First-principles data

With RPBE//rev-vdW-DF2, we obtain for CH3CH2I* dissociation to CH3CHI* + H* on CO/Mo(110) with 10.7 CO species/nm² (periodic surface cell of 1.12 square nanometres) (remark: the clean surface's value is doubtful) a change in transition-state energy from the clean surface, with both energies relative to the gas of 3.35 eV.
With optB88-vdW//rev-vdW-DF2, we obtain for the surface reaction SiH4* → SiH3* + H* on silicon-terminated TaSi2(10-12) precovered with 7.9 CH3/nm² (periodic surface cell of 1.53 square nanometres) (remark: the same calculation in rev-vdW-DF2 missed its lab check on clean surfaces' barriers; the layer has a lower arrangement that the search missed; the surface itself rearranges; the layer rearranges into a higher form than its reference, and a lower one may exist) a change in transition-state energy from the clean surface, with both energies relative to the gas of 0.12 eV.
Calculations on the reaction TiCpCl3* → TiCpCl2* + Cl* on Al-terminated γ-TiAl(110) precovered with 17.5 Al per nm² (periodic surface cell of 1.37 square nanometres) with rev-vdW-DF2 (remark: this method missed its lab check on clean surfaces' barriers; it binds differently on the clean surface; the clean surface's value is doubtful) yield a change in transition-state energy from the clean surface, with both energies relative to the gas of -0.40 eV.
With r²SCAN+rVV10//rev-vdW-DF2, we obtain for the reaction AlH(CH3)2* → Al(CH3)2* + H* on Al-terminated RuAl(100) precovered with 1.9 dmbd per nm² (1.61 nm² cell, dmbd: 2,3-dimethylbutadiene) (remark: the same calculation in rev-vdW-DF2 missed its lab check on clean surfaces' barriers; the clean surface's cell may differ in width) a change in transition-state energy from the clean surface, with both energies relative to the gas of 0.26 eV.
Calculations on the reaction Rh(MeCp)(chd)* → Rh(MeCp)* + chd* on Rh(111) precovered with 1.3 (MeCp) per nm² (1.57 nm² cell, chd: 1,3-cyclohexadiene) with RPBE//rev-vdW-DF2 (remark: the barrier may be too high, as the path starts above the reactants' lowest state; the saddle is mainly another motion than the bond's breaking; the clean surface's value is doubtful) yield a change in transition-state energy from the clean surface, with both energies relative to the gas of 0.86 eV.
With r²SCAN+rVV10//rev-vdW-DF2, we obtain for the surface step Ir(acac)(CO)2* → Ir(acac)(CO)* + CO* on B-precovered Ir(111) (23.0 B/nm²) (1.61 nm² cell, acac: acetylacetonate) (remark: the same calculation in rev-vdW-DF2 missed its lab check on clean surfaces' barriers; the layer has a lower arrangement that the search missed; the barrier may be far too high, as the path may not begin at the reactant's lowest pose; the surface itself rearranges; the search may have missed a lower arrangement of the layer; it binds differently on the clean surface) a change in transition-state energy from the clean surface, with both energies relative to the gas of 1.19 eV.
With RPBE//rev-vdW-DF2, we obtain for the reaction CH3* → CH2* + H* on Co/Si-terminated CoSi(100) precovered with 6.8 CH3 per nm² (1.17 nm² cell) a change in transition-state energy from the clean surface, with both energies relative to the gas of 0.92 eV.
Calculations on the reaction Ru(PhEt)(chd)* → Ru(cyclo[CH2CHCHCHCHCH])(PhEt)* + H* on Ru(10-15) precovered with 5.9 NH per nm² (1.69 nm² cell, PhEt: ethylbenzene, chd: 1,3-cyclohexadiene) with r²SCAN+rVV10//rev-vdW-DF2 (remark: the same calculation in rev-vdW-DF2 missed its lab check on clean surfaces' barriers; the barrier may be far too high, as the path may not begin at the reactant's lowest pose; the layer rearranges into a higher form than its reference, and a lower one may exist; the search may have missed a lower arrangement of the layer; the barrier may be too low, as DFT didn't follow the whole path; the clean surface was searched harder than the layer) yield a change in transition-state energy from the clean surface, with both energies relative to the gas of 3.11 eV.
With rev-vdW-DF2, we obtain for Si3H8* → SiH3SiH2SiH2* + H* on F-precovered, Si-terminated Mo3Si(110) (14.8 F/nm²) (periodic surface cell of 1.35 square nanometres) (remark: this method missed its lab check on clean surfaces' barriers; the layer has a lower arrangement that the search missed; the surface itself rearranges; counts from the reactant's rearranged layer; the top may be too high, as its layer is in a higher form than the reactant's; may include a further rebuilding of the surface; it binds differently on the clean surface) a change in transition-state energy from the clean surface, with both energies relative to the gas of 2.12 eV.
Calculations on the reaction AlCl3* → AlCl2* + Cl* on Al/Ni-terminated NiAl(110) precovered with 3.7 (Cp) per nm² (1.64 nm² cell) with rev-vdW-DF2 (remark: this method missed its lab check on clean surfaces' barriers; the saddle has no imaginary mode on a rigid slab; it binds differently on the clean surface; the clean surface's cell may differ in width) yield a change in transition-state energy from the clean surface, with both energies relative to the gas of 1.33 eV.
With r²SCAN+rVV10//rev-vdW-DF2, we obtain for the reaction Si3H8* → SiH3SiH2SiH2* + H* on Si-terminated IrSi(011) (axes b < a < c) precovered with 2.5 CH2CHCH2 per nm² (1.57 nm² cell) (remark: the same calculation in rev-vdW-DF2 missed its lab check on clean surfaces' barriers; the saddle has no imaginary mode on a rigid slab; the layer rearranges into a higher form than its reference, and a lower one may exist; the saddle is mainly another motion than the bond's breaking; it binds differently on the clean surface; the clean surface's value is doubtful) a change in transition-state energy from the clean surface, with both energies relative to the gas of 0.95 eV.
Calculations on Si2H6* → SiH3SiH2* + H* on Ni/Si-terminated NiSi(111) with 8.6 preadsorbed CO per nm² (periodic surface cell of 1.16 square nanometres) with optB88-vdW//rev-vdW-DF2 (remark: the same calculation in rev-vdW-DF2 missed its lab check on clean surfaces' barriers; the surface itself rearranges; the layer rearranges into a higher form than its reference, and a lower one may exist; it binds differently on the clean surface; the clean surface's value is doubtful) yield a change in transition-state energy from the clean surface, with both energies relative to the gas of 1.18 eV.
Calculations on the reaction Cu(dmap)2* → Cu(CH3N(CH3)CH2CH(CH2)O)(dmap)* + H* on Al-terminated θ-CuAl2(001) precovered with 15.9 Al per nm² (1.83 nm² cell, dmap: 1-dimethylamino-2-propoxide) with r²SCAN+rVV10//rev-vdW-DF2 (remark: the same calculation in rev-vdW-DF2 missed its lab check on clean surfaces' barriers; the surface itself rearranges; the clean surface was searched harder than the layer; only an estimate, as no saddle converged; it binds differently on the clean surface) yield a change in transition-state energy from the clean surface, with both energies relative to the gas of 0.73 eV.
With optB88-vdW//rev-vdW-DF2, we obtain for the reaction SiH3CH3* → CH3* + SiH3* on Si-terminated CoSi2(111) precovered with 1.3 iPr-amd per nm² (1.49 nm² cell, iPr-amd: N,N'-diisopropylacetamidinate) (remark: the same calculation in rev-vdW-DF2 missed its lab check on clean surfaces' barriers; the clean surface's cell may differ in width; it binds differently on the clean surface) a change in transition-state energy from the clean surface, with both energies relative to the gas of 0.10 eV.
With r²SCAN+rVV10//rev-vdW-DF2, we obtain for the reaction H2* → 2 H* on Si-terminated PtSi(011) (axes b < a < c) precovered with 11.4 F per nm² (1.58 nm² cell) (remark: the same calculation in rev-vdW-DF2 missed its lab check on clean surfaces' barriers; the layer has a lower arrangement that the search missed; the surface itself rearranges; counts from the reactant's rearranged layer; the search may have missed a lower arrangement of the layer; may include a further rebuilding of the surface; the layer is metastable; the clean surface was searched harder than the layer) a change in transition-state energy from the clean surface, with both energies relative to the gas of 0.98 eV.
Calculations on the reaction SiH2I2* → SiH2I* + I* on Si-terminated C54-TiSi2(111) precovered with 1.7 C6H6 per nm² (1.82 nm² cell) with RPBE//rev-vdW-DF2 (remark: the saddle has no imaginary mode on a rigid slab; the clean surface was searched harder than the layer; the clean surface's value is doubtful; the clean surface's cell may differ in width; the top lies below the separated reactants or products) yield a change in transition-state energy from the clean surface, with both energies relative to the gas of -0.55 eV.